Computed values

Task: estimate the vdW-DF3-opt2 result for the (11-20) surface of Hf6CN2 in P-31m (8.3 Å film) (remark: doubtful).
Answer: DOS within ~0.2 eV of E_F 1.069 states/eV per atom

Task: estimate the r2SCAN result for the (110) facet of MoGeO4 in I4_1md (6.8 Å film).
Answer: specific surface energy 1.34 J/m2

Q: What does MS-PBEl give for the (111) facet of Pt6Cr2B in Fm-3m (18.4 Å film)?
A: The DOS within ~0.2 eV of E_F is 0.776 states/eV per atom, the spin polarization ratio near the Fermi energy is 56.54 % and the maximum site-projected spin moment is 3.541 Bohr magnetons.

Task: estimate the PBEsol result for the (11-20) facet of Hf4C3 in R-3m (4.9 Å film).
Answer: calculated band gap 0.00 eV

Task: estimate the r²SCAN-L result for a Br-on-Se substitution in Pd3Se in Cmcm (1 in 8).
Answer: DOS within ~0.4 eV of E_F 0.573 states/eV per atom

Task: estimate the HSE06 result for the (110) facet of SnAgMg in I4/mmm (6.8 Å film).
Answer: DOS within ~0.2 eV of E_F 0.457 states/eV per atom

Task: estimate the PBEsol result for the (110) facet of RuMoV in P4/nmm (8.5 Å film).
Answer: specific surface energy 2.80 J/m2

Task: estimate the r²SCAN+rVV10+SOC result for a Mg-on-Ti substitution in Co3Ru3WTi in P-4m2 (1 in 4).
Answer: DOS within ~0.4 eV of E_F 1.071 states/eV per atom

Q: What does HSE12s+SOC give for the (10-11) facet of Al4Pt2Ru in R-3m (10.8 Å film)?
A: The DOS within ~0.2 eV of E_F is 0.322 states/eV per atom.

Q: What does PBEsol give for the (100) surface of BaPd2Al in Pmmn (8.6 Å film)?
A: The workfunction is 3.18 eV.

Task: estimate the PBEsol result for Pt4NiCuAl9 in P1.
Answer: DOS within ~0.4 eV of E_F 0.467 states/eV per atom

Q: What does HSE06 give for a film, in (010) orientation, of Hf5ScC6 (about 10 Å thick ({110} on the underlying cubic axes), with Ta for the outermost Hf)?
A: The DOS within ~0.2 eV of E_F is 0.354 states/eV per atom.

Task: estimate the TPSS result for a Na-on-Hf substitution in zircon-type hafnium silicate (16.7% Na) (remark: doubtful: the moment doesn't fit the electron count, so bands are partly filled on this k-mesh).
Answer: net magnetic moment of the simulation cell (spin only) 2.807 Bohr magnetons and maximum site-projected spin moment 0.404 Bohr magnetons

Q: What does PET-OMAD-S (machine-learned potential) give for Hf5ScAu8 in Amm2?
A: The polycrystalline transverse sound velocity is 1.877 km/s and the Θ_D (elastic) is 236.9 K.

Task: estimate the r2SCAN result for the (110) facet of Sr2OTe in Cmcm (16.2 Å film).
Answer: specific surface energy 0.69 J/m2

Q: What does PBEsol give for a Ta-on-Hf substitution in Ti2ZrHfN4 in R-3m (1 in 4)?
A: The DOS within ~0.4 eV of E_F is 0.379 states/eV per atom.

Q: What does r2SCAN give for the (101) surface of Y2ScCu3 in P4/mmm (9.6 Å film)?
A: The calculated band gap is 0.00 eV.

Task: estimate the HSE06 result for As substituting for O (5-fold site) in Sr2ZrO4 in Pbam (1 in 16).
Answer: cell length a 6.043 Å, unit-cell parameter b 11.12 Å, c 3.374 Å, mean dopant–nearest-neighbour distance 2.662 Å and ΔV_atom/V_atom 8.568 %

Q: What does WC give for the (010) facet of Hf6CN5 in Cmmm (20.4 Å film) (remark: doubtful: it includes the strain energy of another functional's geometry)?
A: The specific surface energy is 1.64 J/m2.

Q: What does HSE06 give for the (100) facet of Al2Pd8Sb in C2/m (19.8 Å film)?
A: The workfunction is 4.51 eV.

Q: What does r2SCAN give for GaHg2CuSe4 in I-42m?
A: The cell length a is 5.827 Å and the c is 12.00 Å.

Q: What does LDA give for SnLiBr3 in Cmc2_1?
A: The atomic volume is 29.5 Å3/atom.

Task: estimate the HSE06 result for Pt8Ti in I4/mmm (remark: doubtful: it includes the strain energy of another functional's geometry).
Answer: ΔH_f -0.54 eV per atom

Task: estimate the r²SCAN+D3(BJ) result for Ga2Te5 in Cmc21.
Answer: atomic volume 32.4 Å3/atom